First-principles data

r2SCAN-L gives MnFe₅CoNi intermetallic (Immm) a magnetic moment of 2.14 μ_B/atom.
r2SCAN gives Ta₅Cr₃ intermetallic (P4/mmm) an atomic volume of 15.5 Å3/atom.
r2SCAN predicts that WCo4NiSi9 (R3m) (-2.4% uniaxial strain along [1-100]) has a mean lateral strain ε_lat of 0.740 %.
LDA gives YSc2In3N6 (Cm) (remark: doubtful: it includes the strain energy of another functional's geometry) an E_form of -1.29 eV atom⁻¹.